First-principles data

We ran r²SCAN on TaSbO4 [#2] and found that its conduction-band effective mass is 2.40 m_e.
When Li2SO4·H2O [#4] is calculated with r²SCAN, the conduction-band effective mass is 0.62 m_e.
When La3NpO6Cl3 [P63/m] is calculated with r²SCAN, the conduction-band effective mass is 4.20 m_e.
We ran r2SCAN+rVV10 on Cs6HgBr5 [#12] and found that its conduction-band effective mass is 2.60 m_e.
We ran r2SCAN+U on TlHgCrF6 [P312] and found that its conduction-band effective mass is 1.10 m_e.
When Rb2CuF6 [#139] is calculated with r²SCAN, the conduction-band effective mass is 8.30 m_e.
When C12H10O12Pb3 [#15] is calculated with r2SCAN+rVV10, the conduction-band effective mass is 2.90 m_e.
We ran r2SCAN+rVV10 on KAcPo2 [#166] and found that its conduction-band effective mass is 0.47 m_e.
We ran r2SCAN+rVV10 on C5H13Cl3N2Zn [#4] and found that its conduction-band effective mass is 1.20 m_e.
We ran r2SCAN+rVV10 on C6H10Br2Cl2CuN8 [#14] and found that its conduction-band effective mass is 5.80 m_e.
When AgMnHF6 [#1] is calculated with r2SCAN+U, the conduction-band effective mass is 1.00 m_e.
When Li2Mg3TiO6 [#12] is calculated with r²SCAN, the conduction-band effective mass is 2.30 m_e.
When Eu2BN2Br [#166] is calculated with r²SCAN, the conduction-band effective mass is 0.54 m_e.
When C12H8N4S [#15] is calculated with r2SCAN+rVV10, the conduction-band effective mass is 7.30 m_e.
When Dy3Cu3Sb4 [#220] is calculated with r²SCAN, the conduction-band effective mass is 0.27 m_e.
We ran r²SCAN on TlCd2SbO6 [R3] and found that its conduction-band effective mass is 0.17 m_e.